* ordered Hf0.5Zr0.5O2 [I41md, tetragonal], mobile holes (h⁺): r2SCAN with spin–orbit coupling S at carrier concentration 1e+18 cm⁻³ and T = 900 K 730 μV K⁻¹, S at carrier concentration 1e+19 cm⁻³ and T = 900 K 532 μV K⁻¹, S at carrier concentration 1e+20 cm⁻³ and T = 900 K 336 μV K⁻¹, S at carrier concentration 1e+21 cm⁻³ and T = 900 K 160 μV K⁻¹
* AgPdO2 [P2/m], electrons: r2SCAN with spin–orbit coupling (remark: The undoped crystal's own electrons and holes change the coefficient by 10 μV/K or more up to 10¹⁸ per cm³ at 300 K, up to 10²⁰ at 600 K and up to 10²⁰ at 900 K, and the second set's often at heavier doping and lower temperature too. Those values hang on the gap, and on giving electrons and holes the same relaxation time. r2SCAN usually makes a gap too narrow. HSE06 gives these bands a gap of 1.23 eV) S at carrier concentration 1e+18 cm⁻³ and T = 900 K -116 μV K⁻¹, S at carrier concentration 1e+19 cm⁻³ and T = 900 K -127 μV K⁻¹, S at carrier concentration 1e+20 cm⁻³ and T = 900 K -189 μV K⁻¹, S at carrier concentration 1e+21 cm⁻³ and T = 900 K -117 μV K⁻¹
* ThSe2 [Pnma], holes: HSE06 with spin–orbit coupling S at carrier concentration 1e+18 cm⁻³ and T = 900 K 631 μV K⁻¹, S at carrier concentration 1e+19 cm⁻³ and T = 900 K 453 μV K⁻¹, S at carrier concentration 1e+20 cm⁻³ and T = 900 K 268 μV K⁻¹, S at carrier concentration 1e+21 cm⁻³ and T = 900 K 111 μV K⁻¹
* wolframite-type InVO4 [P2/c, monoclinic], mobile holes (h⁺): HSE06 with spin–orbit coupling S at carrier concentration 1e+18 cm⁻³ and T = 900 K 784 μV K⁻¹, S at carrier concentration 1e+19 cm⁻³ and T = 900 K 586 μV K⁻¹, S at carrier concentration 1e+20 cm⁻³ and T = 900 K 388 μV K⁻¹, S at carrier concentration 1e+21 cm⁻³ and T = 900 K 198 μV K⁻¹
* Y4C3 [I-43d], holes: r2SCAN with spin–orbit coupling (remark: The undoped crystal's own electrons and holes change the coefficient by 10 μV/K or more up to 10¹⁸ per cm³ at 900 K, and the second set's often at heavier doping and lower temperature too. Those values hang on the gap, and on giving electrons and holes the same relaxation time. r2SCAN usually makes a gap too narrow. HSE06 gives these bands a gap of 1.13 eV) S at carrier concentration 1e+18 cm⁻³ and T = 900 K 402 μV K⁻¹, S at carrier concentration 1e+19 cm⁻³ and T = 900 K 391 μV K⁻¹, S at carrier concentration 1e+20 cm⁻³ and T = 900 K 207 μV K⁻¹, S at carrier concentration 1e+21 cm⁻³ and T = 900 K 71 μV K⁻¹
* BaC2 [C2/c, monoclinic], mobile holes (h⁺): r2SCAN with spin–orbit coupling S at carrier concentration 1e+18 cm⁻³ and T = 900 K 859 μV K⁻¹, S at carrier concentration 1e+19 cm⁻³ and T = 900 K 660 μV K⁻¹, S at carrier concentration 1e+20 cm⁻³ and T = 900 K 462 μV K⁻¹, S at carrier concentration 1e+21 cm⁻³ and T = 900 K 265 μV K⁻¹
* Cu2MgSiS4 [I-42m, tetragonal], CB electrons: HSE06 with spin–orbit coupling S at carrier concentration 1e+18 cm⁻³ and T = 900 K -540 μV K⁻¹, S at carrier concentration 1e+19 cm⁻³ and T = 900 K -349 μV K⁻¹, S at carrier concentration 1e+20 cm⁻³ and T = 900 K -206 μV K⁻¹, S at carrier concentration 1e+21 cm⁻³ and T = 900 K -133 μV K⁻¹
* PtP2O7 [P21/c], electrons: r2SCAN with spin–orbit coupling S at carrier concentration 1e+18 cm⁻³ and T = 900 K -726 μV K⁻¹, S at carrier concentration 1e+19 cm⁻³ and T = 900 K -528 μV K⁻¹, S at carrier concentration 1e+20 cm⁻³ and T = 900 K -332 μV K⁻¹, S at carrier concentration 1e+21 cm⁻³ and T = 900 K -158 μV K⁻¹
* AgCd2GaO4 [I-42m, tetragonal], CB electrons: HSE06 with spin–orbit coupling S at carrier concentration 1e+18 cm⁻³ and T = 900 K -439 μV K⁻¹, S at carrier concentration 1e+19 cm⁻³ and T = 900 K -253 μV K⁻¹, S at carrier concentration 1e+20 cm⁻³ and T = 900 K -96 μV K⁻¹
* Mg2SnSiAs4 [I-4], electrons: HSE06 with spin–orbit coupling S at carrier concentration 1e+18 cm⁻³ and T = 900 K -612 μV K⁻¹, S at carrier concentration 1e+19 cm⁻³ and T = 900 K -420 μV K⁻¹, S at carrier concentration 1e+20 cm⁻³ and T = 900 K -254 μV K⁻¹, S at carrier concentration 1e+21 cm⁻³ and T = 900 K -125 μV K⁻¹
* YInSe2 [R-3m], electrons: r2SCAN with spin–orbit coupling (remark: The undoped crystal's own electrons and holes change the coefficient by 10 μV/K or more up to 10¹⁸ per cm³ at 900 K, and the second set's often at heavier doping and lower temperature too. Those values hang on the gap, and on giving electrons and holes the same relaxation time. r2SCAN usually makes a gap too narrow. HSE06 gives these bands a gap of 1.15 eV) S at carrier concentration 1e+18 cm⁻³ and T = 900 K -340 μV K⁻¹, S at carrier concentration 1e+19 cm⁻³ and T = 900 K -567 μV K⁻¹, S at carrier concentration 1e+20 cm⁻³ and T = 900 K -378 μV K⁻¹, S at carrier concentration 1e+21 cm⁻³ and T = 900 K -189 μV K⁻¹
* In2S3 [I41md, tetragonal], CB electrons: r2SCAN with spin–orbit coupling S at carrier concentration 1e+18 cm⁻³ and T = 900 K -490 μV K⁻¹, S at carrier concentration 1e+19 cm⁻³ and T = 900 K -296 μV K⁻¹, S at carrier concentration 1e+20 cm⁻³ and T = 900 K -125 μV K⁻¹
* SbP3O9 [Cc, monoclinic], mobile holes (h⁺): r2SCAN with spin–orbit coupling (remark: The holes are so heavy that they may hop rather than move in bands, which the calculation assumes) S at carrier concentration 1e+18 cm⁻³ and T = 900 K 793 μV K⁻¹, S at carrier concentration 1e+19 cm⁻³ and T = 900 K 594 μV K⁻¹, S at carrier concentration 1e+20 cm⁻³ and T = 900 K 395 μV K⁻¹, S at carrier concentration 1e+21 cm⁻³ and T = 900 K 191 μV K⁻¹
* BeP2 [P21/c, monoclinic], mobile holes (h⁺): HSE06 with spin–orbit coupling S at carrier concentration 1e+18 cm⁻³ and T = 900 K 643 μV K⁻¹, S at carrier concentration 1e+19 cm⁻³ and T = 900 K 445 μV K⁻¹, S at carrier concentration 1e+20 cm⁻³ and T = 900 K 250 μV K⁻¹, S at carrier concentration 1e+21 cm⁻³ and T = 900 K 90 μV K⁻¹
* SrAl2O4 [C2, monoclinic], CB electrons: r2SCAN with spin–orbit coupling S at carrier concentration 1e+18 cm⁻³ and T = 900 K -531 μV K⁻¹, S at carrier concentration 1e+19 cm⁻³ and T = 900 K -335 μV K⁻¹, S at carrier concentration 1e+20 cm⁻³ and T = 900 K -154 μV K⁻¹
* Ca2(CO3)F2 [Pbcn], electrons: HSE06 with spin–orbit coupling S at carrier concentration 1e+18 cm⁻³ and T = 900 K -809 μV K⁻¹, S at carrier concentration 1e+19 cm⁻³ and T = 900 K -610 μV K⁻¹, S at carrier concentration 1e+20 cm⁻³ and T = 900 K -412 μV K⁻¹, S at carrier concentration 1e+21 cm⁻³ and T = 900 K -210 μV K⁻¹
* BaLa2In2S7 [Pbam], holes: HSE06 with spin–orbit coupling S at carrier concentration 1e+18 cm⁻³ and T = 900 K 725 μV K⁻¹, S at carrier concentration 1e+19 cm⁻³ and T = 900 K 527 μV K⁻¹, S at carrier concentration 1e+20 cm⁻³ and T = 900 K 333 μV K⁻¹, S at carrier concentration 1e+21 cm⁻³ and T = 900 K 159 μV K⁻¹
* TlBF4 [Pnma, orthorhombic], mobile holes (h⁺): r2SCAN with spin–orbit coupling S at carrier concentration 1e+18 cm⁻³ and T = 900 K 854 μV K⁻¹, S at carrier concentration 1e+19 cm⁻³ and T = 900 K 655 μV K⁻¹, S at carrier concentration 1e+20 cm⁻³ and T = 900 K 457 μV K⁻¹, S at carrier concentration 1e+21 cm⁻³ and T = 900 K 262 μV K⁻¹
* ordered CdGeAs1.5P0.5 [C2, monoclinic], CB electrons: HSE06 with spin–orbit coupling S at carrier concentration 1e+18 cm⁻³ and T = 900 K -299 μV K⁻¹, S at carrier concentration 1e+19 cm⁻³ and T = 900 K -138 μV K⁻¹
* BiCuOSe [P4/nmm, tetragonal], mobile holes (h⁺): HSE06 with spin–orbit coupling S at carrier concentration 1e+18 cm⁻³ and T = 900 K -138 μV K⁻¹, S at carrier concentration 1e+19 cm⁻³ and T = 900 K 466 μV K⁻¹, S at carrier concentration 1e+20 cm⁻³ and T = 900 K 384 μV K⁻¹, S at carrier concentration 1e+21 cm⁻³ and T = 900 K 190 μV K⁻¹
* BaLaAgTe2Se [Cmcm, orthorhombic], CB electrons: HSE06 with spin–orbit coupling S at carrier concentration 1e+18 cm⁻³ and T = 900 K -566 μV K⁻¹, S at carrier concentration 1e+19 cm⁻³ and T = 900 K -369 μV K⁻¹, S at carrier concentration 1e+20 cm⁻³ and T = 900 K -184 μV K⁻¹, S at carrier concentration 1e+21 cm⁻³ and T = 900 K -60 μV K⁻¹
* melilite-type Ca2ZnGe2O7, CB electrons: HSE06 with spin–orbit coupling S at carrier concentration 1e+18 cm⁻³ and T = 900 K -525 μV K⁻¹, S at carrier concentration 1e+19 cm⁻³ and T = 900 K -329 μV K⁻¹, S at carrier concentration 1e+20 cm⁻³ and T = 900 K -149 μV K⁻¹
* AlN [Fm-3m, cubic], mobile holes (h⁺): r2SCAN with spin–orbit coupling S at carrier concentration 1e+18 cm⁻³ and T = 900 K 782 μV K⁻¹, S at carrier concentration 1e+19 cm⁻³ and T = 900 K 584 μV K⁻¹, S at carrier concentration 1e+20 cm⁻³ and T = 900 K 386 μV K⁻¹, S at carrier concentration 1e+21 cm⁻³ and T = 900 K 197 μV K⁻¹
* Ca2Pd2Ge [Fdd2, orthorhombic], mobile holes (h⁺): HSE06 with spin–orbit coupling S at carrier concentration 1e+18 cm⁻³ and T = 900 K -5 μV K⁻¹, S at carrier concentration 1e+19 cm⁻³ and T = 900 K -4 μV K⁻¹, S at carrier concentration 1e+20 cm⁻³ and T = 900 K 4 μV K⁻¹, S at carrier concentration 1e+21 cm⁻³ and T = 900 K 50 μV K⁻¹
* tetragonal scheelite BiVO4, mobile holes (h⁺): HSE06 with spin–orbit coupling S at carrier concentration 1e+18 cm⁻³ and T = 900 K 789 μV K⁻¹, S at carrier concentration 1e+19 cm⁻³ and T = 900 K 591 μV K⁻¹, S at carrier concentration 1e+20 cm⁻³ and T = 900 K 393 μV K⁻¹, S at carrier concentration 1e+21 cm⁻³ and T = 900 K 194 μV K⁻¹
* YPSe4 [P-1, triclinic], mobile holes (h⁺): HSE06 with spin–orbit coupling S at carrier concentration 1e+18 cm⁻³ and T = 900 K 734 μV K⁻¹, S at carrier concentration 1e+19 cm⁻³ and T = 900 K 536 μV K⁻¹, S at carrier concentration 1e+20 cm⁻³ and T = 900 K 338 μV K⁻¹, S at carrier concentration 1e+21 cm⁻³ and T = 900 K 143 μV K⁻¹
* K2B6H6 [Fm-3m, cubic], CB electrons: HSE06 with spin–orbit coupling S at carrier concentration 1e+18 cm⁻³ and T = 900 K -804 μV K⁻¹, S at carrier concentration 1e+19 cm⁻³ and T = 900 K -606 μV K⁻¹, S at carrier concentration 1e+20 cm⁻³ and T = 900 K -410 μV K⁻¹, S at carrier concentration 1e+21 cm⁻³ and T = 900 K -227 μV K⁻¹
* Li2CuAs [P63/mmc], holes: r2SCAN with spin–orbit coupling (remark: The undoped crystal's own electrons and holes change the coefficient by 10 μV/K or more up to 10²¹ per cm³ at 300 K, up to 10²¹ at 600 K and up to 10²¹ at 900 K, and the second set's often at heavier doping and lower temperature too. Those values hang on the overlap, and on giving electrons and holes the same relaxation time. r2SCAN can close a real gap. HSE06 gives these bands no gap) S at carrier concentration 1e+18 cm⁻³ and T = 900 K 39 μV K⁻¹, S at carrier concentration 1e+19 cm⁻³ and T = 900 K 40 μV K⁻¹, S at carrier concentration 1e+20 cm⁻³ and T = 900 K 41 μV K⁻¹, S at carrier concentration 1e+21 cm⁻³ and T = 900 K 37 μV K⁻¹
* Th3P4 [I-43d], electrons: r2SCAN with spin–orbit coupling (remark: The undoped crystal's own electrons and holes change the coefficient by 10 μV/K or more up to 10¹⁹ per cm³ at 600 K and up to 10¹⁹ at 900 K, and the second set's often at heavier doping and lower temperature too. Those values hang on the gap, and on giving electrons and holes the same relaxation time. r2SCAN usually makes a gap too narrow. HSE06 gives these bands a gap of 0.55 eV) S at carrier concentration 1e+18 cm⁻³ and T = 900 K -80 μV K⁻¹, S at carrier concentration 1e+19 cm⁻³ and T = 900 K -159 μV K⁻¹, S at carrier concentration 1e+20 cm⁻³ and T = 900 K -188 μV K⁻¹, S at carrier concentration 1e+21 cm⁻³ and T = 900 K -96 μV K⁻¹
* TmNbO4 [C2/c, monoclinic], mobile holes (h⁺): r2SCAN with spin–orbit coupling S at carrier concentration 1e+18 cm⁻³ and T = 900 K 812 μV K⁻¹, S at carrier concentration 1e+19 cm⁻³ and T = 900 K 614 μV K⁻¹, S at carrier concentration 1e+20 cm⁻³ and T = 900 K 417 μV K⁻¹, S at carrier concentration 1e+21 cm⁻³ and T = 900 K 228 μV K⁻¹
* Li2O [P42/mnm, tetragonal], CB electrons: r2SCAN with spin–orbit coupling S at carrier concentration 1e+18 cm⁻³ and T = 900 K -634 μV K⁻¹, S at carrier concentration 1e+19 cm⁻³ and T = 900 K -436 μV K⁻¹, S at carrier concentration 1e+20 cm⁻³ and T = 900 K -243 μV K⁻¹, S at carrier concentration 1e+21 cm⁻³ and T = 900 K -87 μV K⁻¹
* ZrS3 [Cmcm, orthorhombic], mobile holes (h⁺): r2SCAN with spin–orbit coupling (remark: The undoped crystal's own electrons and holes change the coefficient by 10 μV/K or more up to 10¹⁸ per cm³ at 900 K, and the second set's often at heavier doping and lower temperature too. Those values hang on the gap, and on giving electrons and holes the same relaxation time. r2SCAN usually makes a gap too narrow. HSE06 gives these bands a gap of 1.82 eV) S at carrier concentration 1e+18 cm⁻³ and T = 900 K 733 μV K⁻¹, S at carrier concentration 1e+19 cm⁻³ and T = 900 K 567 μV K⁻¹, S at carrier concentration 1e+20 cm⁻³ and T = 900 K 371 μV K⁻¹, S at carrier concentration 1e+21 cm⁻³ and T = 900 K 183 μV K⁻¹